## ULiCsF8 [I-4], (101) face
r2SCAN results
remark: may be polar
E_surf: 0.2 J/m2

## SrMgNi2 [Pmma], (001) surface, no spin
r2SCAN results
E_surf: 0.5 J/m2

## In2Mn2Ge [P-3m1], (101) face
r2SCAN results
E_surf: 0.8 J/m2

## Ti5Mg4AgO16 [P1]
r2SCAN results
mass per unit volume: 4.03 g/cm3
energy above the convex hull of competing phases: 108 meV atom⁻¹
cohesive energy per atom: 5.81 eV atom⁻¹

## FeScB4 [Pbam], N interstitial (N_{i})
r2SCAN results
effective volume of one added nitrogen atom: 12.2 Å3
change in total magnetic moment of the cell on adding one N atom: 0.17 μ_B

## HoAu3 [Pmmn]
r2SCAN results
remark: 4f moments left out
magnetic moment: 0.0 Bohr magnetons per atom

## Ba8Zn7PdC8O24F16 [P-6]
HSE06 results
calculated band gap: 2.9 eV

## P4Se4 [P21/c], (10-4) face
r2SCAN+rVV10 results
E_surf: 0.2 J/m2

## TiFeSr3O7 [I4mm]
r2SCAN results
E_f: -2.9 eV atom⁻¹

## Mg5CdS6 [C2/m], Mn on Mg's site
the study of a defect in HSE06 (with r2SCAN's lattice and size correction) results
HSE06 donor ionization energy: 2.66 eV
ionisation energy of the defect's deepest level with respect to the nearer band edge (HSE06): 0.41 eV

## AlPt2 [Pmma], B interstitial (B_{i})
r2SCAN results
binding energy E_b of one inserted B atom: -0.60 eV
effective volume of one added boron atom: 11.9 Å3
change in total magnetic moment of the cell on adding one B atom: 0.00 μ_B

## Nb2B [I4/mcm], (111) face
r2SCAN results
workfunction: 3.7 eV